{"compound": "Ta2Nb6AsP7", "space_group": "Pm", "system": "neutral vacant niobium site (Va_Nb) (site 6 of 6), 32-atom cell, from the pure elements", "method": "HSE", "remark": "doubtful: it includes the strain energy of another functional's geometry", "formation energy [eV]": 5.01}
{"compound": "ScPt12Sn3", "space_group": "P4/mmm", "system": "neutral vacant platinum site (Va_Pt) (site 5 of 5), 32-atom cell, from the pure elements", "method": "vdW-DF3-opt1", "remark": "doubtful: it includes the strain energy of another functional's geometry", "formation energy [eV]": 0.64}
{"compound": "NbCo4Ni", "space_group": "F-43m", "system": "neutral Nb-on-Co antisite, 24-atom cell, from the pure elements", "method": "r2SCAN+rVV10", "formation energy [eV]": 1.12}
{"compound": "CrAg7", "space_group": "Fm-3m", "system": "neutral vacant silver site (Va_Ag) (next to 10 Ag and 2 Cr), 32-atom cell, Cr-rich", "method": "r2SCAN+rVV10", "remark": "doubtful: it includes the strain energy of another functional's geometry", "formation energy [eV]": 1.29}
{"compound": "Mg14NbBi", "space_group": "P-6m2", "system": "neutral Mg vacancy (next to 1 Bi, 10 Mg and 1 Nb), 48-atom cell, from the pure elements", "method": "r2SCAN+SOC", "remark": "doubtful: it includes the strain energy of another functional's geometry", "formation energy [eV]": 0.95}
{"compound": "Pb2Sn8Se5Te5", "space_group": "P1", "system": "neutral vacant lead site (Va_Pb) (next to 5 Se and 1 Te), 40-atom cell, from the pure elements", "method": "r²SCAN", "formation energy [eV]": 1.03}
{"compound": "Nb4InGaB2", "space_group": "P-6m2", "system": "neutral vacant boron site (Va_B), 32-atom cell, from the pure elements", "method": "r²SCAN", "formation energy [eV]": 3.29}
{"compound": "Si2Se", "system": "neutral silicon-on-selenium antisite (Si_Se) in a sheet, 24-atom cell, Se-rich", "method": "LDA", "remark": "doubtful: it includes the strain energy of another functional's geometry", "formation energy [eV]": 2.07}
{"compound": "Zn8S4Se3Te", "space_group": "Pmm2", "system": "neutral Zn vacancy (site 4 of 5), 32-atom cell, from the pure elements", "method": "r²SCAN", "formation energy [eV]": 3.85}
{"compound": "Hf2NiSi3", "space_group": "Fmmm", "system": "neutral Ni vacancy, 36-atom cell, from the pure elements", "method": "GGA-PBEsol", "formation energy [eV]": 1.27}
{"compound": "ZnIn2GeO6", "space_group": "C2/m", "system": "neutral vacant zinc site (Va_Zn), 40-atom cell, from the pure elements", "method": "GGA-PBEsol", "formation energy [eV]": 5.01}
{"compound": "InAl5N4P2", "space_group": "Cm", "system": "neutral O interstitial, 36-atom cell, from the pure elements", "method": "r²SCAN", "formation energy [eV]": -2.20}
{"compound": "LaPd6Cu6", "space_group": "C2/m", "system": "neutral Cu vacancy (site 2 of 2), 26-atom cell, from the pure elements", "method": "r²SCAN", "formation energy [eV]": 1.21}
{"compound": "MnNi6Zn", "space_group": "P-6m2", "system": "neutral vacant nickel site (Va_Ni) (site 1 of 2), 24-atom cell, from the pure elements", "method": "HSE", "remark": "doubtful: it includes the strain energy of another functional's geometry", "formation energy [eV]": 1.26}
{"compound": "MnPd7", "space_group": "Fm-3m", "system": "neutral vacant palladium site (Va_Pd) (next to 12 Pd), 32-atom cell, Pd-rich", "method": "PET-OMat-S (machine-learned potential)", "remark": "not the ground state", "formation energy [eV]": 1.43}
{"compound": "Zr2Ta3WC6", "space_group": "P-3m1", "system": "neutral tungsten-on-zirconium antisite (W_Zr), 36-atom cell, from the pure elements", "method": "BEEF-vdW", "remark": "doubtful: it includes the strain energy of another functional's geometry", "formation energy [eV]": 2.34}